{"formula": "ScHfN2", "sg": "P4/nmm", "case": "spin-orbit: if heavy", "xc": "the Boltzmann equation for a metal (on r2SCAN's electron-phonon coupling, with PBEsol's spin-orbit correction)", "r2SCAN electron-phonon resistivity at 300 K, SOC-corrected where applicable [μΩ cm]": 13.39, "ρph(300 K) along the most conductive axis [μΩ cm]": 12.83, "ρ_max/ρ_min over crystal directions": 1.14, "electron mean free path λ at 300 K (r2SCAN, with any SOC correction) [nm]": 8.9, "electron transport relaxation time τtr at 300 K (Drude model, r2SCAN, incl. any SOC correction) [fs]": 8.7, "r2SCAN square-wire resistivity ρ (w = 8 nm, T = 300 K, any SOC correction included) [μΩ cm]": 24.5}
{"formula": "TiMoSi4", "sg": "F222", "case": "spin-orbit: if heavy", "xc": "phonons alone in r2SCAN, at 300 K", "r2SCAN electron-phonon resistivity at 300 K, SOC-corrected where applicable [μΩ cm]": 25.88, "electron mean free path λ at 300 K (r2SCAN, with any SOC correction) [nm]": 10.1}
{"formula": "NbMoN2", "sg": "P-6m2", "case": "spin-orbit: if heavy", "xc": "phonons alone in r2SCAN, at 300 K", "r2SCAN electron-phonon resistivity at 300 K, SOC-corrected where applicable [μΩ cm]": 32.00, "electron mean free path λ at 300 K (r2SCAN, with any SOC correction) [nm]": 3.2}
{"formula": "ZrPdPt2", "sg": "Cmcm", "case": "spin-orbit: if heavy", "xc": "the Boltzmann equation for a metal (on r2SCAN's electron-phonon coupling, with PBEsol's spin-orbit correction)", "r2SCAN electron-phonon resistivity at 300 K, SOC-corrected where applicable [μΩ cm]": 26.83, "lowest principal value of ρe-ph at 300 K from r2SCAN with any correction for spin-orbit interaction [μΩ cm]": 22.53, "ratio of worst-direction to best-direction resistivity in r2SCAN, after any SOC correction": 1.53, "electron mean free path at 300 K [nm]": 26.8, "electron transport relaxation time τtr at 300 K (Drude model, r2SCAN, incl. any SOC correction) [fs]": 28.7, "r2SCAN square-wire resistivity ρ (w = 8 nm, T = 300 K, any SOC correction included) [μΩ cm]": 50.6}
{"formula": "Ba2Nb5O9", "sg": "P4/mmm", "case": "spin-orbit: if heavy", "xc": "phonons alone in r2SCAN, at 300 K", "r2SCAN electron-phonon resistivity at 300 K, SOC-corrected where applicable [μΩ cm]": 23.68, "electron mean free path λ at 300 K (r2SCAN, with any SOC correction) [nm]": 14.2}
{"formula": "TlPt3O6", "sg": "Cmmm", "case": "spin-orbit: if heavy", "xc": "the Boltzmann equation for a metal (on r2SCAN's electron-phonon coupling, with PBEsol's spin-orbit correction)", "r2SCAN electron-phonon resistivity at 300 K, SOC-corrected where applicable [μΩ cm]": 223.29, "lowest principal value of ρe-ph at 300 K from r2SCAN with any correction for spin-orbit interaction [μΩ cm]": 124.24, "ratio of worst-direction to best-direction resistivity in r2SCAN, after any SOC correction": 4.36, "electron mean free path λ at 300 K (r2SCAN, with any SOC correction) [nm]": 1.6, "electron transport relaxation time τtr at 300 K (Drude model, r2SCAN, incl. any SOC correction) [fs]": 4.8, "r2SCAN square-wire resistivity ρ (w = 8 nm, T = 300 K, any SOC correction included) [μΩ cm]": 137.0}
{"formula": "Rh3B2", "sg": "R-3c", "case": "spin-orbit: if heavy", "xc": "phonons alone in r2SCAN, at 300 K", "r2SCAN electron-phonon resistivity at 300 K, SOC-corrected where applicable [μΩ cm]": 24.23, "electron mean free path λ at 300 K (r2SCAN, with any SOC correction) [nm]": 5.5}
{"formula": "HfSiTe", "sg": "P4/nmm", "case": "spin-orbit: if heavy", "xc": "the Boltzmann equation for a metal (on r2SCAN's electron-phonon coupling, with PBEsol's spin-orbit correction)", "r2SCAN electron-phonon resistivity at 300 K, SOC-corrected where applicable [μΩ cm]": 18.69, "ρph(300 K) along the most conductive axis [μΩ cm]": 12.81, "ρ_max/ρ_min over crystal directions": 17.85, "electron mean free path λ at 300 K (r2SCAN, with any SOC correction) [nm]": 15.9, "electron transport relaxation time τtr at 300 K (Drude model, r2SCAN, incl. any SOC correction) [fs]": 21.8, "r2SCAN square-wire resistivity ρ (w = 8 nm, T = 300 K, any SOC correction included) [μΩ cm]": 32.3}
{"formula": "MgV2B6", "sg": "P6/mmm", "case": "spin-orbit: if heavy", "xc": "phonons alone in r2SCAN, at 300 K", "r2SCAN electron-phonon resistivity at 300 K, SOC-corrected where applicable [μΩ cm]": 19.56, "electron mean free path λ at 300 K (r2SCAN, with any SOC correction) [nm]": 6.6}
{"formula": "Li2Pd", "sg": "R-3m", "case": "spin-orbit: if heavy", "xc": "phonons alone in r2SCAN, at 300 K", "r2SCAN electron-phonon resistivity at 300 K, SOC-corrected where applicable [μΩ cm]": 4.20, "electron mean free path λ at 300 K (r2SCAN, with any SOC correction) [nm]": 27.4}
{"formula": "Y8Rh7", "sg": "Pm-3m", "case": "spin-orbit: if heavy", "xc": "phonons alone in r2SCAN, at 300 K", "r2SCAN electron-phonon resistivity at 300 K, SOC-corrected where applicable [μΩ cm]": 18.61, "electron mean free path λ at 300 K (r2SCAN, with any SOC correction) [nm]": 12.5}
{"formula": "Na2ScIn3Te6", "sg": "R-3m", "case": "spin-orbit: if heavy", "xc": "the Boltzmann equation for a metal (on r2SCAN's electron-phonon coupling, with PBEsol's spin-orbit correction)", "r2SCAN electron-phonon resistivity at 300 K, SOC-corrected where applicable [μΩ cm]": 62.97, "ρph(300 K) along the most conductive axis [μΩ cm]": 42.36, "ρ_max/ρ_min over crystal directions": 54.87, "electron mean free path λ at 300 K (r2SCAN, with any SOC correction) [nm]": 10.8, "electron transport relaxation time τtr at 300 K (Drude model, r2SCAN, incl. any SOC correction) [fs]": 10.9, "r2SCAN square-wire resistivity ρ (w = 8 nm, T = 300 K, any SOC correction included) [μΩ cm]": 66.0}
{"formula": "Ru3PdIn4", "sg": "Im-3m", "case": "spin-orbit: if heavy", "xc": "phonons alone in r2SCAN, at 300 K", "r2SCAN electron-phonon resistivity at 300 K, SOC-corrected where applicable [μΩ cm]": 13.96, "electron mean free path λ at 300 K (r2SCAN, with any SOC correction) [nm]": 14.3}
{"formula": "Sc5PS4", "sg": "I4/m", "case": "spin-orbit: if heavy", "xc": "phonons alone in r2SCAN, at 300 K", "r2SCAN electron-phonon resistivity at 300 K, SOC-corrected where applicable [μΩ cm]": 23.81, "electron mean free path λ at 300 K (r2SCAN, with any SOC correction) [nm]": 4.7}
{"formula": "Cs2Cl", "sg": "I4/mmm", "case": "spin-orbit: if heavy", "xc": "phonons alone in r2SCAN, at 300 K", "r2SCAN electron-phonon resistivity at 300 K, SOC-corrected where applicable [μΩ cm]": 11.74, "electron mean free path λ at 300 K (r2SCAN, with any SOC correction) [nm]": 49.9}
{"formula": "Na2AgAl4Ge2", "sg": "I4/mmm", "case": "spin-orbit: if heavy", "xc": "phonons alone in r2SCAN, at 300 K", "r2SCAN electron-phonon resistivity at 300 K, SOC-corrected where applicable [μΩ cm]": 24.26, "electron mean free path λ at 300 K (r2SCAN, with any SOC correction) [nm]": 15.6}
{"formula": "TlOs2O2Br4", "sg": "Cmmm", "case": "spin-orbit: if heavy", "xc": "the Boltzmann equation for a metal (on r2SCAN's electron-phonon coupling, with PBEsol's spin-orbit correction)", "r2SCAN electron-phonon resistivity at 300 K, SOC-corrected where applicable [μΩ cm]": 18.70, "ρph(300 K) along the most conductive axis [μΩ cm]": 7.06, "ρ_max/ρ_min over crystal directions": 20.48, "electron mean free path λ at 300 K (r2SCAN, with any SOC correction) [nm]": 9.1, "electron transport relaxation time τtr at 300 K (Drude model, r2SCAN, incl. any SOC correction) [fs]": 22.6}
{"formula": "Ca3N", "sg": "R-3c", "case": "spin-orbit: if heavy", "xc": "phonons alone in r2SCAN, at 300 K", "r2SCAN electron-phonon resistivity at 300 K, SOC-corrected where applicable [μΩ cm]": 13.86, "electron mean free path λ at 300 K (r2SCAN, with any SOC correction) [nm]": 18.0}
{"formula": "Pd3Zn2", "sg": "Cmmm", "case": "spin-orbit: if heavy", "xc": "phonons alone in r2SCAN, at 300 K", "r2SCAN electron-phonon resistivity at 300 K, SOC-corrected where applicable [μΩ cm]": 9.38, "electron mean free path λ at 300 K (r2SCAN, with any SOC correction) [nm]": 18.0}
{"formula": "Mo7Re4RuAl2", "sg": "P4/mmm", "case": "spin-orbit: if heavy", "xc": "the Boltzmann equation for a metal (on r2SCAN's electron-phonon coupling, with PBEsol's spin-orbit correction)", "r2SCAN electron-phonon resistivity at 300 K, SOC-corrected where applicable [μΩ cm]": 36.02, "ρph(300 K) along the most conductive axis [μΩ cm]": 25.35, "ρ_max/ρ_min over crystal directions": 8.98, "electron mean free path λ at 300 K (r2SCAN, with any SOC correction) [nm]": 6.2, "electron transport relaxation time τtr at 300 K (Drude model, r2SCAN, incl. any SOC correction) [fs]": 10.8, "r2SCAN square-wire resistivity ρ (w = 8 nm, T = 300 K, any SOC correction included) [μΩ cm]": 37.0}
{"formula": "ScBeSi", "sg": "P6_3/mmc", "case": "spin-orbit: if heavy", "xc": "phonons alone in r2SCAN, at 300 K", "r2SCAN electron-phonon resistivity at 300 K, SOC-corrected where applicable [μΩ cm]": 14.18, "electron mean free path λ at 300 K (r2SCAN, with any SOC correction) [nm]": 9.6}
{"formula": "LiRu7Rh4", "sg": "P3m1", "case": "spin-orbit: if heavy", "xc": "phonons alone in r2SCAN, at 300 K", "r2SCAN electron-phonon resistivity at 300 K, SOC-corrected where applicable [μΩ cm]": 13.20, "electron mean free path λ at 300 K (r2SCAN, with any SOC correction) [nm]": 5.3}
{"formula": "OsPtAl2", "sg": "P4/mmm", "case": "spin-orbit: if heavy", "xc": "the Boltzmann equation for a metal (on r2SCAN's electron-phonon coupling, with PBEsol's spin-orbit correction)", "r2SCAN electron-phonon resistivity at 300 K, SOC-corrected where applicable [μΩ cm]": 4.06, "lowest principal value of ρe-ph at 300 K from r2SCAN with any correction for spin-orbit interaction [μΩ cm]": 3.92, "ratio of worst-direction to best-direction resistivity in r2SCAN, after any SOC correction": 1.11, "electron mean free path λ at 300 K (r2SCAN, with any SOC correction) [nm]": 57.4, "electron momentum relaxation time at 300 K (Drude model) [fs]": 54.5, "r2SCAN square-wire resistivity ρ (w = 8 nm, T = 300 K, any SOC correction included) [μΩ cm]": 21.5}
{"formula": "MoN", "sg": "P-6m2", "case": "spin-orbit: if heavy", "xc": "phonons alone in r2SCAN, at 300 K", "r2SCAN electron-phonon resistivity at 300 K, SOC-corrected where applicable [μΩ cm]": 27.83, "electron mean free path λ at 300 K (r2SCAN, with any SOC correction) [nm]": 3.4}